Simulation summary

compound	symmetry	system	functional	remark	result
Fe6SiGe2	P-62m	(10-10) surface, 5.6 Å film	GGA-PBEsol	-	average DOS within approximately ±0.2 eV of the Fermi level 0.902 states/eV per atom; near-E_F spin polarization -58.93 %; maximum local spin moment 2.502 μB
In2Sn7(10-10)	P-31m	thickness t = 19.7 Å	HSE	doubtful	average DOS within approximately ±0.2 eV of the Fermi level 0.471 states/eV per atom
Ti3MoRh(001)	Cmcm	thickness t = 4.4 Å	r2SCAN+SOC	-	average DOS within approximately ±0.2 eV of the Fermi level 0.859 states/eV per atom
MnFe3CoNi	P4mm	-	GGA-PBEsol	doubtful	average DOS within approximately ±0.2 eV of the Fermi level 1.154 states/eV per atom; near-E_F spin polarization -3.16 %; Hill-averaged shear modulus G_H 120.4 GPa; polycrystalline Young's modulus (Hill) 301.2 GPa; elastic stiffness coefficient c11 424.9 GPa; elastic stiffness coefficient c12 27.73 GPa
MgNi2In	-	(10-10)-oriented film, approximately 11 Å thick, indexed in the unit cell of the ordered structure	GGA-PBEsol	-	average DOS within approximately ±0.2 eV of the Fermi level 0.710 states/eV per atom
CaRuP	-	(100)-oriented film, approximately 12 Å thick, indexed in the unit cell of the ordered structure	r²SCAN	-	average DOS within approximately ±0.2 eV of the Fermi level 0.668 states/eV per atom
ThOsSi3(100)	I4mm	thickness t = 12.6 Å	MS-PBEl	-	average DOS within approximately ±0.2 eV of the Fermi level 0.423 states/eV per atom
ZrAuCu	P-6m2	-	HSE	-	average DOS within approximately ±0.2 eV of the Fermi level 0.496 states/eV per atom; average band velocity magnitude at E_F 5.158 10⁵ m/s
ZnAl(100)	P4/nmm	thickness t = 9.8 Å	HSE	doubtful	average DOS within approximately ±0.2 eV of the Fermi level 0.256 states/eV per atom
Mn3Ga2Al2	-	(100)-oriented film, ca. 8 Å thick, in the ordered crystal's own setting, outermost Al sites occupied by Tl	HISS	-	average DOS within approximately ±0.2 eV of the Fermi level 0.305 states/eV per atom; near-E_F spin polarization -10.51 %; maximum local spin moment 4.114 μB
PdAuAl4(101)	P4/mmm	thickness t = 6.9 Å	GGA-PBEsol	-	average DOS within approximately ±0.2 eV of the Fermi level 0.576 states/eV per atom
SnTe2(10-11)	P-3m1	thickness t = 9.3 Å	DFT-LDA	-	average DOS within approximately ±0.2 eV of the Fermi level 0.738 states/eV per atom